DFT-r2SCAN gives a manganese-on-ruthenium substitution (Mn$_{Ru}$) in ScHfRuNi [F$\bar{4}$3m] (1 in every 8 substituted) a density of states within about 0.4 eV of the Fermi level of 0.612 states/eV per atom.
r2SCAN+SOC gives the neutral palladium vacancy (V$_{Pd}$) (next to 6 Ba and 1 Rh) in Ba$_6$RhPd$_2$Au [R3] (calculated in a cell of 30 atoms) a density of states within about 0.4 eV of the Fermi level of 0.625 states/eV per atom.
vdW-DF-C09 gives the neutral gold self-interstitial (Au$_{i}$) in AuCu$_5$Sn$_3$Bi$_3$ [P3m1] (calculated in a cell of 36 atoms) a density of states within about 0.4 eV of the Fermi level of 0.375 states/eV per atom.
DFT-r2SCAN predicts that a rhenium-on-titanium substitution (Re$_{Ti}$) (site 1 of 2) in TiAl$_3$ [I4/mmm] (12.5% Re doping) has a density of states within about 0.4 eV of the Fermi level of 0.410 states/eV per atom.
DFT (LDA) gives Pu$_2$Zn$_3$Pd [R$\bar{3}$m] (remark: not the ground state) a density of states within about 0.4 eV of the Fermi level of 1.999 states/eV per atom, a spin polarisation near the Fermi level of 64.99 % and a largest spin moment on one atom of 4.925 μB.
MS-B86bl predicts that SrLa2AlO [P4/mmm] has a density of states within about 0.4 eV of the Fermi level of 0.496 states/eV per atom.
r2SCAN+SOC predicts that Ge substituting for Sn in Pd5SnP [P4/mmm] (1 in 4) has a density of states within about 0.4 eV of the Fermi level of 0.393 states/eV per atom.
DFT-r2SCAN gives a neutral Ir vacancy (next to 1 Ir, 3 Mg and 8 Zn) in Mg2Ir3Zn6 [C2/m] (33-atom cell) a density of states within about 0.4 eV of the Fermi level of 0.350 states/eV per atom.
rev-vdW-DF2 predicts that a bismuth-on-antimony substitution (Bi$_{Sb}$) (10-fold site) in Ni$_5$Sb$_2$ [P$\bar{1}$] (1 in every 8 substituted) has a density of states within about 0.4 eV of the Fermi level of 0.781 states/eV per atom.
DFT-PBEsol predicts that Ca$_2$IrPt$_3$Al$_4$ [C222] has a density of states within about 0.4 eV of the Fermi level of 0.421 states/eV per atom.
DFT-HSE06 predicts that Sc$_8$As$_3$PSe$_4$ [R$\bar{3}$m] has a density of states within about 0.4 eV of the Fermi level of 0.330 states/eV per atom.
mTASK gives ScV$_4$Al$_8$ [I4/mmm] a density of states within about 0.4 eV of the Fermi level of 0.494 states/eV per atom.
r2SCAN-L predicts that Mg$_{10}$NiRh$_7$Bi$_2$ [Imm2] (pair arrangement: intermediate) has a density of states within about 0.4 eV of the Fermi level of 0.488 states/eV per atom.
r2SCAN+SOC predicts that a cadmium-on-aluminum substitution (Cd$_{Al}$) (site 1 of 2) in WRu$_4$Al$_3$ [I4/mmm] (1 in every 12 substituted) has a density of states within about 0.4 eV of the Fermi level of 0.401 states/eV per atom.
DFT-HSE06 gives an iron-on-cobalt substitution (Fe$_{Co}$) (site 3 of 4) in Ta$_2$MoCo$_9$ [P4/mmm] (1 in every 36 substituted) a density of states within about 0.4 eV of the Fermi level of 0.455 states/eV per atom.
DFT (LDA) predicts that Ni$_2$GaO$_4$ [I4$_1$/amd] has a density of states within about 0.4 eV of the Fermi level of 0.548 states/eV per atom, a spin polarisation near the Fermi level of 63.07 % and a largest spin moment on one atom of 1.141 μB.